Computed values

Within optB88-vdW//rev-vdW-DF2, the reaction Ir(EtCp)(chd)* → Ir(cyclo[CH2CHCHCHCHCH])(EtCp)* + H* on Ir(111) (chd: 1,3-cyclohexadiene) (remark: the same calculation in rev-vdW-DF2 missed its lab check) is found to have an activation barrier from the adsorbed reactant of 0.51 eV and an energy of the transition state relative to the gas-phase reactant of -0.88 eV.
Within PBEsol + Boltzmann transport, hcp Ru(10-10) roughened by 0.75 monolayer of its own atoms on random lattice sites (mean of 2 samples, cut with its top layer 0.78 Å above the next, 92 Å² surface cell) (remark: the same calculation in r2SCAN missed its lab check) is found to have a diffuseness 1 - p of electron scattering (share of drift momentum lost, 0 if specular) of 0.810, an added resistivity times thickness per surface of a thick film (averaged over current directions) of 5.50 μΩ cm nm, an added resistivity times thickness per surface of a thick film (current along [1-210]) of 7.51 μΩ cm nm and an added resistivity times thickness per surface of a thick film (current along [0001]) of 3.49 μΩ cm nm.
A Zn atom (bonded to 4 O at 1.94 to 2.04 Å) in amorphous oxide with a metal composition of In:Ga:Zn = 1:1:2 (defect-free, quenched sample 3) was studied in r2SCAN with semicore states (remark: such values missed their lab check; a learned potential made the glass), where its quadrupole coupling C_Q of ⁶⁷Zn equals -14.0 MHz.
Within r2SCAN+rVV10, polar orthorhombic (space group No. 29) Hf₀.₅Zr₀.₅O₂ with Ge on 3.12% of cation sites and uncompensated V_O on 3.12% of the O sublattice (stress-free, one quasi-random Zr16Hf15GeO62 cell) (remark: not checked against measurements) is found to have a lattice constant a of 5.259 Å, a lattice constant b of 5.034 Å and a lattice constant c of 5.074 Å.